Computed values

Task: estimate the HSE06 result for U2BiN2 (space group I4/mmm, #139).
Answer: calculated E_gap 0.0 eV

Task: estimate the HSE06 result for an Y6Al2C(1 1 1) slab (space group Fm-3m, #225) (d_slab = 11.1 Å).
Answer: calculated E_gap 0.0 eV

Task: estimate the r²SCAN+SOC result for a Ba2SrMg(1 1 0) slab (space group P4mm, #99) (d_slab = 9.0 Å).
Answer: calculated E_gap 0.0 eV

In experiments on SiTe (amorphous), the optical gap is 1.24 eV (mobility edge to mobility edge transition, pump-probe reflectivity).
Task: estimate the LDA result for SiTe (space group P-3m1, #164).
Answer: calculated E_gap 0.0 eV

Q: What does PBEsol give for the (001) surface of AlSiP3 (space group Pnma) (9.1 Å film)?
A: The calculated E_gap is 0.2 eV.

Q: What does r²SCAN+SOC give for an In3Te(1 1 0) slab (space group P4/mmm, #123) (d_slab = 13.9 Å)?
A: The calculated E_gap is 0.0 eV.

Task: estimate the PBEsol+DMFT result for RhZn (space group Pm-3m).
Answer: calculated E_gap 0.0 eV

Q: What does HSE06 give for cubic Pu3Ga (remark: not the ground state)?
A: The calculated E_gap is 0.0 eV.

Q: What does WC give for a Nb4Pt(1 0 0) slab (space group Fmmm, #69) (d_slab = 6.9 Å)?
A: The calculated E_gap is 0.0 eV.

Q: What does GW (G0W0 from r²SCAN) give for In2TeSe (space group P-3m1, #164)?
A: The calculated E_gap is 1.1 eV.

Q: What does HSE06 give for a Pt5PdGe2Si(0 1 0) slab (space group Amm2, #38) (d_slab = 5.7 Å)?
A: The calculated E_gap is 0.0 eV.

Task: estimate the rVV10 result for MnCoPdAu6 (space group Cm, #8).
Answer: calculated E_gap 0.0 eV

Q: What does HSE06 give for RuC2 (space group Pmmn, #59)?
A: The calculated E_gap is 0.0 eV.

Experiment gives bulk SrAg2GeS4 (tetragonal) a band gap of 1.73 eV.
Q: What does HSE06 give for a SrAg2GeS4(0 0 1) slab (space group I222, #23) (d_slab = 3.8 Å)?
A: The calculated E_gap is 2.9 eV.

Task: estimate the sX-LDA result for a NaLaSe2(10-10) slab (space group R-3m, #166) (d_slab = 12.5 Å).
Answer: calculated E_gap 2.2 eV

Q: What does HSE06 give for a Li4OBr2(1 0 0) slab (space group I4/mmm, #139) (d_slab = 5.8 Å)?
A: The calculated E_gap is 4.8 eV.

Task: estimate the SCAN0 result for MgCu2GeS3Se (space group Cm, #8).
Answer: calculated E_gap 2.8 eV

Q: What does HISS give for a Fr4RbBr5(0 0 1) slab (space group Immm, #71) (d_slab = 12.8 Å)?
A: The calculated E_gap is 4.9 eV.

Task: estimate the HISS result for a BaRh2Ge2(1 0 1) slab (space group I4/mmm, #139) (d_slab = 11.8 Å).
Answer: calculated E_gap 0.0 eV

Task: estimate the HSE06 result for an YIrSi3(1 0 0) slab (space group I4mm, #107) (d_slab = 4.2 Å).
Answer: calculated E_gap 0.0 eV

Task: estimate the HSE06 result for the (11-20) surface of ScInS2 (space group P63/mmc) (9.2 Å film).
Answer: calculated E_gap 1.8 eV

Task: estimate the HISS result for a CuSiAsS(11-20) slab (space group R3m, #160) (d_slab = 7.5 Å).
Answer: calculated E_gap 1.5 eV

Task: estimate the HSE06 result for a ScRu2Ga2(1 0 0) slab (space group P4/mbm, #127) (d_slab = 10.6 Å).
Answer: calculated E_gap 0.0 eV

Q: What does HSE06 give for Sc2GeTe (space group R3m, #160)?
A: The calculated E_gap is 0.0 eV.

Q: What does HSE06 give for a Li5CuO4(1 0 0) slab (space group C2/m, #12) (d_slab = 6.7 Å)?
A: The calculated E_gap is 2.4 eV.

Task: estimate the HSE06 result for a LaTi2Ga4(1 0 1) slab (space group I4/mmm, #139) (d_slab = 12.7 Å).
Answer: calculated E_gap 0.0 eV

Task: estimate the HSE06 result for a Hg4ZnSe2Te3(1 0 0) slab (space group Imm2, #44) (d_slab = 8.9 Å).
Answer: calculated E_gap 1.2 eV

Q: What does GAM give for AgNi4Sn (space group F-43m)?
A: The calculated E_gap is 0.0 eV.

Task: estimate the LDA result for a Zr3NiCu2Al3(10-10) slab (space group P-62m, #189) (d_slab = 11.2 Å).
Answer: calculated E_gap 0.0 eV

Q: What does HSE06 give for a HfWO4(1 1 0) slab (space group I41md, #109) (d_slab = 4.8 Å)?
A: The calculated E_gap is 1.2 eV.

Task: estimate the r2SCAN result for the (100) surface of ZrTiSi4 (space group Pmma) (10.8 Å film).
Answer: calculated E_gap 0.0 eV

Q: What does HSE06 give for a K2PdF4(1 1 0) slab (space group C2/m, #12) (d_slab = 15.0 Å)?
A: The calculated E_gap is 4.2 eV.